Computed values

We ran DFT-r2SCAN on the (100) surface of Sn4WO11 (P-1) and found that its ionization potential is 8.23 eV.